Simulation summary

ordered TaAs0.5P0.5 (Imm2, orthorhombic) by DFT-r2SCAN -> calculated band gap 0.00 eV
AlB2N2P (I-4m2), +3% uniaxial strain along [001] by PBEsol on HSE06 bands with spin–orbit coupling -> electron mobility at 300 K (mean over directions) 342.8 cm²/(V s), electron mobility at 300 K (along the stress) 89.30 cm²/(V s), electron mobility at 300 K (across the stress, on average) 469.5 cm²/(V s), hole mobility at 300 K (mean over directions) 134.1 cm²/(V s), hole mobility at 300 K (along the stress) 61.32 cm²/(V s), hole mobility at 300 K (across the stress, on average) 170.6 cm²/(V s)
AlBiCaO4 (C2/m, monoclinic) by HSE06+BSE -> binding energy of the lowest direct exciton 0.636 eV, energy of the lowest bright exciton 4.398 eV, refractive index at 589 nm with excitons 2.042
ordered Mg0.8Zn0.2Se (R3m, rhombohedral), 1.5 GPa by DFT-r2SCAN -> lattice constant a 4.123 Å, lattice constant c 50.67 Å, density 3.722 g/cm³, mean distance to the nearest neighbour 2.513 Å, shortest distance from Mg to its first shell of neighbours 2.531 Å, longest distance from Mg to its first shell of neighbours 2.555 Å
ordered Rh2NiAl0.5In2.5 (I4/mmm, tetragonal), using the Co4Ni2AlIn5 cell parameters by DFT-r2SCAN (remark: without LO-TO splitting) -> top optical phonon 308 cm⁻¹
In3Sr2Zn (Cm, monoclinic) by MACE-MPA-0 (machine-learned potential) -> bulk modulus 33 GPa
La2ZnSi (Pmc21) by DFT-HSE06 -> volume 27.0 Å³ per atom
Ir2InGa (P4/mmm) by DFT-r2SCAN (remark: without LO-TO splitting) -> top optical phonon 230 cm⁻¹
AuB4Ba2RhRu2 (C222, orthorhombic) by DFT-r2SCAN -> volume 17.9 Å³ per atom
AgCuZnSiSe4 (I-4), +1% biaxial strain in the (100) plane, other dimensions held by DFT-PBEsol -> energy relative to the unstrained cell 1.961 meV/atom, mean in-plane stress, positive in tension 1.391 GPa
InSbTe3 (R3m, rhombohedral), [1-100], [0001] shear strain component = +4.5% by r²SCAN+D3(BJ) -> mean distance to the nearest neighbour 2.947 Å, shortest distance from In to its first shell of neighbours 2.880 Å, longest distance from In to its first shell of neighbours 3.268 Å
CuIrRhSi (F-43m, cubic) by DFT-HSE06 -> volume 12.5 Å³ per atom
Sc4In2GaN7 (R3m) by DFT-PBEsol -> lowest optical phonon at the zone centre (negative if imaginary) 66.30 cm⁻¹, mean electronic relative permittivity 9.757, mean lattice thermal conductivity at 300 K 6.621 W/(m K), lattice thermal conductivity across the c axis at 300 K 7.592 W/(m K), mean lattice thermal conductivity at 300 K with a single isotope of each element 6.630 W/(m K), long-wavelength refractive index (mean over directions) 3.124
chalcopyrite CdSb2Sn, (100) in-plane biaxial strain of +1.2% by DFT-HSE06 -> energy relative to the unstrained cell 2.244 meV/atom, mean in-plane stress, positive in tension 0.862 GPa
CeIr (P6_3/mmc, hexagonal) by DFT-PBEsol -> density 12.31 g/cm³, mean distance to the nearest neighbour 2.832 Å, lattice constant a 4.287 Å, lattice constant c 5.631 Å, mean distance from the Ce site to its 6 nearest neighbours 2.848 Å
Tl3ClBr2 (P-3m1) by TM -> energy of formation -0.94 eV per atom
FrKBr2 (R-3m) by DFT-PBEsol -> hole mass (harmonic mean over directions) 1.240 m_e, shear modulus (Hill average) 6.37 GPa, Young's modulus (Hill average) 16.48 GPa, elastic constant C11 20.49 GPa, elastic constant C12 7.53 GPa
O7Sb4 (P-1, triclinic) by MACE-MPA-0+D3(BJ) (machine-learned potential) -> lowest optical phonon at the zone centre (negative if imaginary) 52.26 cm⁻¹
ordered Sr3Al2As2.5P1.5 (P1, triclinic) by DFT-PBEsol -> longitudinal speed of sound in a polycrystal 4.760 km/s, transverse speed of sound in a polycrystal 2.722 km/s, elastic Debye temperature 305.9 K
GaMn3 (Fm-3m, cubic) by HISS -> volume 16.5 Å³ per atom
CaCl3Cs2I (Immm, orthorhombic) by DFT-PBEsol -> energy of formation -2.09 eV per atom
Ge3SiSr (I4mm, tetragonal) by DFT-PBEsol -> volume 21.3 Å³ per atom
K3O4Cl (I4/mmm) by DFT-PBEsol (remark: without LO-TO splitting) -> top optical phonon 1206 cm⁻¹
CNSiZr (R3m, rhombohedral) by DFT-r2SCAN -> energy of formation -0.49 eV per atom
calcium peroxide (CaO2) (Pna2_1, orthorhombic) by r²SCAN+D3(BJ)-ATM -> lowest optical phonon at the zone centre (negative if imaginary) 139.0 cm⁻¹, mean electronic relative permittivity 3.219, long-wavelength refractive index (mean over directions) 1.794 [experiment: CaO2 (tetragonal, I4/mmm): refractive index 1.895 (at 589 nm)]
BeCd4S5 (I-4, tetragonal), 2 GPa by DFT-PBEsol -> lowest optical phonon at the zone centre (negative if imaginary) 60.55 cm⁻¹, mean electronic relative permittivity 6.207, long-wavelength refractive index (mean over directions) 2.491, birefringence (extraordinary less ordinary index) 0.010
BScSe3 (R-3c, rhombohedral) by DFT-PBEsol -> volume 21.8 Å³ per atom
Hf3O8Sr2 (C2/m, monoclinic) by vdW-DF-cx (remark: doubtful: it includes the strain energy of another functional's geometry) -> energy of formation -3.56 eV per atom
TiSn2O6 (P-31m) by DFT-PBEsol -> energy of formation -2.06 eV per atom
ordered PtAl0.5Ga0.5Ge (P-4m2, tetragonal) by MS-B86bl -> energy of mixing from PtGaGe and PtAlGe in the F-43m structure -0.871 meV/atom
HfPdAgSn (F-43m) by DFT-r2SCAN -> energy of formation -0.32 eV per atom
copper(II) oxide (CuO) (P3m1, trigonal) by optB88-vdW -> density of states within about 0.2 eV of the Fermi level 1.185 states/eV per atom